{"compound": "reaction Al(CH3CH(CH2)CH3)3* → Al(CH3CH(CH2)CH3)2* + CH3CH(CH2)CH3* on Al-terminated θ-CuAl2(001)", "method": "harmonic transition-state theory on RPBE//rev-vdW-DF2", "remark": "no saddle, as the path falls straight to the products", "log10(k_rev/s⁻¹) at 300 °C, per site at unit coverages": 2.3, "log10 of the reactive sticking coefficient at 300 °C": -13.9}
{"compound": "the reaction CH3CH2OH* → CH2CH2OH* + H* on Ir(111) precovered with 1.9 (MeCp) per nm²", "system": "1.61 nm² cell", "method": "harmonic transition-state theory on RPBE//rev-vdW-DF2", "log10(k_rev/s⁻¹) at 300 °C, per site at unit coverages": 5.0}
{"compound": "surface step CH3OH* + F* → CH3O* + HF* on an Rh(111) slab carrying 9.9 preadsorbed F atoms per nm²", "system": "cell cross-section 1.01 nm^2", "method": "harmonic transition-state theory on optB88-vdW//rev-vdW-DF2", "remark": "the same calculation in rev-vdW-DF2 missed its lab check on clean surfaces' barriers; an adsorbed state may be short-lived", "log10(k_rev/s⁻¹) at 300 °C, per site at unit coverages": 3.2}
{"compound": "surface step SiH4* + F* → SiH3* + HF* on an Ru(0001) slab carrying 11.8 preadsorbed F atoms per nm²", "system": "cell cross-section 1.02 nm^2", "method": "harmonic transition-state theory on r2SCAN+rVV10//rev-vdW-DF2", "remark": "the same calculation in rev-vdW-DF2 missed its lab check on clean surfaces' barriers; an adsorbed state may be short-lived; the barrier may be too high, as the path starts above the reactants' lowest state; only an estimate, as no saddle converged", "log10(k_rev/s⁻¹) at 300 °C, per site at unit coverages": -8.2}
{"compound": "the reaction Si2H6* → 2 SiH3* on Mo(321) precovered with 5.4 Si per nm²", "system": "1.11 nm² cell", "method": "harmonic transition-state theory on optB88-vdW//rev-vdW-DF2", "remark": "the same calculation in rev-vdW-DF2 missed its lab check on clean surfaces' barriers; an adsorbed state may be short-lived; the barrier may be far too high, as the top wasn't joined to the reactant; no saddle, as the path falls straight to the products; further bonds break past the saddle", "log10(k_rev/s⁻¹) at 300 °C, per site at unit coverages": -2.7}
{"compound": "SiI3CH2CHCH2(ads) → CH2CHCH2(ads) + SiI3(ads) on NiSi(010) (Ni–Si termination, axis order b < a < c)", "method": "harmonic transition-state theory on rev-vdW-DF2", "remark": "this method missed its lab check on barriers; an adsorbate has partly split; only an estimate, as no saddle converged", "log10(k_rev/s⁻¹) at 300 °C, per site at unit coverages": -0.5}